{"compound": "HfZrO4", "space_group": "Pc, no. 7", "system": "complex formed by a N-on-O substitution and a vacancy on the O sublattice (N_{O}–V_{O}), ordered alloy, ground-state structure in each charge state", "method": "HSE06", "remark": "the supercell may bias an open shell's anisotropy; not checked against measurements", "lowest principal value of the elastic dipole (positive if it expands the crystal) (charge 0) [eV]": -3.7, "middle principal value of the elastic dipole (positive if it expands the crystal) (charge 0) [eV]": 0.9, "highest principal value of the elastic dipole (positive if it expands the crystal) (charge 0) [eV]": 4.1}
{"compound": "MnP-type NiSi", "space_group": "Pnma", "system": "Al on Ni's site", "method": "RPBE", "remark": "not checked against measurements", "lowest principal value of the elastic dipole (positive if it expands the crystal) [eV]": 5.4, "middle principal value of the elastic dipole (positive if it expands the crystal) [eV]": 8.0, "highest principal value of the elastic dipole (positive if it expands the crystal) [eV]": 9.8}
{"compound": "Ge", "system": "complex formed by substitutional P and substitutional P (P_{Ge}–P_{Ge}), lowest-energy structure taken separately for each charge", "method": "HSE06", "remark": "the pair may not be bound", "lowest principal value of the elastic dipole (positive if it expands the crystal) (charge +2, Fermi level at the valence band top) [eV]": -2.7, "middle principal value of the elastic dipole (positive if it expands the crystal) (charge +2, Fermi level at the valence band top) [eV]": -2.4, "highest principal value of the elastic dipole (positive if it expands the crystal) (charge +2, Fermi level at the valence band top) [eV]": -2.4}
{"compound": "InGaZnO4", "space_group": "P2/m, no. 10", "system": "Zr-on-Ga substitution (Zr_{Ga}), ordered cations, ground-state configuration in each charge state", "method": "HSE06", "remark": "not checked against measurements", "lowest principal value of the elastic dipole (positive if it expands the crystal) (charge +1, Fermi level at the valence band top) [eV]": 8.4, "middle principal value of the elastic dipole (positive if it expands the crystal) (charge +1, Fermi level at the valence band top) [eV]": 8.5, "highest principal value of the elastic dipole (positive if it expands the crystal) (charge +1, Fermi level at the valence band top) [eV]": 16.7}
{"compound": "monoclinic HfO2", "space_group": "P21/c", "system": "Mn on Hf's site, in its lowest form at each charge", "method": "r2SCAN", "remark": "the supercell may bias an open shell's anisotropy; not checked against measurements", "lowest principal value of the elastic dipole (positive if it expands the crystal) (charge -1, Fermi level at the valence band top) [eV]": -5.5, "middle principal value of the elastic dipole (positive if it expands the crystal) (charge -1, Fermi level at the valence band top) [eV]": 0.8, "highest principal value of the elastic dipole (positive if it expands the crystal) (charge -1, Fermi level at the valence band top) [eV]": 1.7}
{"compound": "BN", "space_group": "F-43m", "system": "Mn on B's site, in its lowest form at each charge", "method": "r2SCAN", "remark": "the spin is unsure; not checked against measurements", "lowest principal value of the elastic dipole (positive if it expands the crystal) (charge +1, Fermi level at the valence band top) [eV]": 19.5, "middle principal value of the elastic dipole (positive if it expands the crystal) (charge +1, Fermi level at the valence band top) [eV]": 19.5, "highest principal value of the elastic dipole (positive if it expands the crystal) (charge +1, Fermi level at the valence band top) [eV]": 22.9}
{"compound": "4H-SiC", "system": "complex formed by a B-on-C substitution and a B-on-Si substitution (B_{C}–B_{Si}), lowest-energy structure taken separately for each charge", "method": "DD-r²SCAN", "remark": "not checked against measurements", "lowest principal value of the elastic dipole (positive if it expands the crystal) (charge 0) [eV]": -1.2, "middle principal value of the elastic dipole (positive if it expands the crystal) (charge 0) [eV]": 0.6, "highest principal value of the elastic dipole (positive if it expands the crystal) (charge 0) [eV]": 1.5}
{"compound": "GaP", "system": "antisite P on the Ga sublattice (P_{Ga}), lowest-energy structure taken separately for each charge", "method": "DD-r²SCAN", "remark": "not checked against measurements", "lowest principal value of the elastic dipole (positive if it expands the crystal) (charge 0) [eV]": -3.7, "middle principal value of the elastic dipole (positive if it expands the crystal) (charge 0) [eV]": -3.7, "highest principal value of the elastic dipole (positive if it expands the crystal) (charge 0) [eV]": 5.9}
{"compound": "GaN", "system": "Cl interstitial (Cl_{i}), in the lowest-lying minimum on its diffusion path", "method": "r2SCAN", "remark": "a rival form or path lies close; not checked against measurements", "lowest principal value of the elastic dipole (positive if it expands the crystal) (charge -1, Fermi level at the valence band top) [eV]": 16.8, "middle principal value of the elastic dipole (positive if it expands the crystal) (charge -1, Fermi level at the valence band top) [eV]": 16.8, "highest principal value of the elastic dipole (positive if it expands the crystal) (charge -1, Fermi level at the valence band top) [eV]": 45.4}
{"compound": "CuAu-type InGaAs2", "system": "antisite As on the Ga sublattice (As_{Ga}), ordered alloy, ground-state structure in each charge state", "method": "HSE06", "remark": "not checked against measurements", "lowest principal value of the elastic dipole (positive if it expands the crystal) (charge +1, Fermi level at the valence band top) [eV]": 1.7, "middle principal value of the elastic dipole (positive if it expands the crystal) (charge +1, Fermi level at the valence band top) [eV]": 4.7, "highest principal value of the elastic dipole (positive if it expands the crystal) (charge +1, Fermi level at the valence band top) [eV]": 4.7}
{"compound": "fluorite-type CoSi2", "system": "complex formed by a Mo-on-Co substitution and a vacancy on the Co sublattice (Mo_{Co}–V_{Co}), in the lowest-lying minimum on its diffusion path", "method": "PBEsol", "remark": "not checked against measurements", "lowest principal value of the elastic dipole (positive if it expands the crystal) [eV]": 3.0, "middle principal value of the elastic dipole (positive if it expands the crystal) [eV]": 7.5, "highest principal value of the elastic dipole (positive if it expands the crystal) [eV]": 8.0}
{"compound": "β-Si3N4", "system": "C-on-Si substitution (C_{Si}), lowest-energy structure taken separately for each charge", "method": "DD-r²SCAN", "remark": "the supercell may bias an open shell's anisotropy; not checked against measurements", "lowest principal value of the elastic dipole (positive if it expands the crystal) (charge +1, Fermi level at the valence band top) [eV]": -22.7, "middle principal value of the elastic dipole (positive if it expands the crystal) (charge +1, Fermi level at the valence band top) [eV]": -7.9, "highest principal value of the elastic dipole (positive if it expands the crystal) (charge +1, Fermi level at the valence band top) [eV]": 5.4}
{"compound": "ZrSiO4", "space_group": "I41/amd, no. 141", "system": "oxygen divacancy (V_{O}–V_{O}), lowest-energy structure taken separately for each charge", "method": "r2SCAN", "remark": "not checked against measurements", "lowest principal value of the elastic dipole (positive if it expands the crystal) (charge 0) [eV]": -10.4, "middle principal value of the elastic dipole (positive if it expands the crystal) (charge 0) [eV]": -4.2, "highest principal value of the elastic dipole (positive if it expands the crystal) (charge 0) [eV]": -3.9}
{"compound": "Al", "system": "Ag-vacancy complex (Ag_{Al}–V_{Al}), in the lowest-lying minimum on its diffusion path", "method": "PBEsol", "remark": "this method missed its lab check", "lowest principal value of the elastic dipole (positive if it expands the crystal) [eV]": -3.1, "middle principal value of the elastic dipole (positive if it expands the crystal) [eV]": -2.4, "highest principal value of the elastic dipole (positive if it expands the crystal) [eV]": -2.2}
{"compound": "alpha-Al2O3", "space_group": "R-3c", "system": "Si on Al's site next to a vacancy of Al, in its lowest form at each charge", "method": "DD-r²SCAN", "remark": "the supercell may bias an open shell's anisotropy; not checked against measurements", "lowest principal value of the elastic dipole (positive if it expands the crystal) (charge -1, Fermi level at the valence band top) [eV]": -2.8, "middle principal value of the elastic dipole (positive if it expands the crystal) (charge -1, Fermi level at the valence band top) [eV]": -0.5, "highest principal value of the elastic dipole (positive if it expands the crystal) (charge -1, Fermi level at the valence band top) [eV]": 2.5}
{"compound": "hcp Ti", "system": "substitutional Cr (Cr_{Ti})", "method": "PBEsol", "remark": "this method missed its lab check", "lowest principal value of the elastic dipole (positive if it expands the crystal) [eV]": -4.2, "middle principal value of the elastic dipole (positive if it expands the crystal) [eV]": -3.0, "highest principal value of the elastic dipole (positive if it expands the crystal) [eV]": -3.0}
{"compound": "bixbyite In2O3", "space_group": "Ia-3, no. 206", "system": "complex formed by a Mg-on-In substitution and a vacancy on the O sublattice (Mg_{In}–V_{O}), lowest-energy structure taken separately for each charge", "method": "DD-r²SCAN", "remark": "the supercell may bias an open shell's anisotropy; not checked against measurements", "lowest principal value of the elastic dipole (positive if it expands the crystal) (charge +2, Fermi level at the valence band top) [eV]": -4.2, "middle principal value of the elastic dipole (positive if it expands the crystal) (charge +2, Fermi level at the valence band top) [eV]": 0.1, "highest principal value of the elastic dipole (positive if it expands the crystal) (charge +2, Fermi level at the valence band top) [eV]": 3.2}
{"compound": "theta-CuAl2", "space_group": "I4/mcm", "system": "P on Cu's site", "method": "PBEsol", "remark": "not checked against measurements", "lowest principal value of the elastic dipole (positive if it expands the crystal) [eV]": 0.7, "middle principal value of the elastic dipole (positive if it expands the crystal) [eV]": 0.7, "highest principal value of the elastic dipole (positive if it expands the crystal) [eV]": 6.0}
{"compound": "MgO", "system": "complex formed by a N-on-O substitution and a vacancy on the Mg sublattice (N_{O}–V_{Mg}), lowest-energy structure taken separately for each charge", "method": "DD-r²SCAN", "remark": "the supercell may bias an open shell's anisotropy; not checked against measurements", "lowest principal value of the elastic dipole (positive if it expands the crystal) (charge -1, Fermi level at the valence band top) [eV]": 3.0, "middle principal value of the elastic dipole (positive if it expands the crystal) (charge -1, Fermi level at the valence band top) [eV]": 3.5, "highest principal value of the elastic dipole (positive if it expands the crystal) (charge -1, Fermi level at the valence band top) [eV]": 10.7}
{"compound": "HfSiO4", "space_group": "I41/amd, no. 141", "system": "complex formed by a Cl-on-O substitution and a vacancy on the O sublattice (Cl_{O}–V_{O}), in the lowest-lying minimum on its diffusion path", "method": "HSE06", "remark": "a rival form or path lies close; not checked against measurements", "lowest principal value of the elastic dipole (positive if it expands the crystal) (charge +3, Fermi level at the valence band top) [eV]": 4.8, "middle principal value of the elastic dipole (positive if it expands the crystal) (charge +3, Fermi level at the valence band top) [eV]": 16.8, "highest principal value of the elastic dipole (positive if it expands the crystal) (charge +3, Fermi level at the valence band top) [eV]": 22.9}
{"compound": "monoclinic Ga2O3", "system": "Na-on-Ga substitution (Na_{Ga}), lowest-energy structure taken separately for each charge", "method": "HSE06", "remark": "not checked against measurements", "lowest principal value of the elastic dipole (positive if it expands the crystal) (charge -2, Fermi level at the valence band top) [eV]": 10.0, "middle principal value of the elastic dipole (positive if it expands the crystal) (charge -2, Fermi level at the valence band top) [eV]": 10.7, "highest principal value of the elastic dipole (positive if it expands the crystal) (charge -2, Fermi level at the valence band top) [eV]": 12.2}
{"compound": "rutile GeO2", "space_group": "P42/mnm, no. 136", "system": "F interstitial (F_{i}), in the lowest-lying minimum on its diffusion path", "method": "r2SCAN", "remark": "a rival form or path lies close; not checked against measurements", "lowest principal value of the elastic dipole (positive if it expands the crystal) (charge +1, Fermi level at the valence band top) [eV]": 11.3, "middle principal value of the elastic dipole (positive if it expands the crystal) (charge +1, Fermi level at the valence band top) [eV]": 15.6, "highest principal value of the elastic dipole (positive if it expands the crystal) (charge +1, Fermi level at the valence band top) [eV]": 24.8}
{"compound": "diamond cubic Si", "space_group": "Fd-3m", "system": "B on Si's site next to interstitial Fe, in its lowest form at each charge", "method": "DD-r²SCAN", "lowest principal value of the elastic dipole (positive if it expands the crystal) (charge +1, Fermi level at the valence band top) [eV]": -8.9, "middle principal value of the elastic dipole (positive if it expands the crystal) (charge +1, Fermi level at the valence band top) [eV]": -5.6, "highest principal value of the elastic dipole (positive if it expands the crystal) (charge +1, Fermi level at the valence band top) [eV]": -5.0}
{"compound": "baddeleyite (ZrO2)", "system": "Bi-on-Zr substitution (Bi_{Zr}), lowest-energy structure taken separately for each charge", "method": "r2SCAN", "remark": "not checked against measurements", "lowest principal value of the elastic dipole (positive if it expands the crystal) (charge +1, Fermi level at the valence band top) [eV]": -0.2, "middle principal value of the elastic dipole (positive if it expands the crystal) (charge +1, Fermi level at the valence band top) [eV]": 5.0, "highest principal value of the elastic dipole (positive if it expands the crystal) (charge +1, Fermi level at the valence band top) [eV]": 5.9}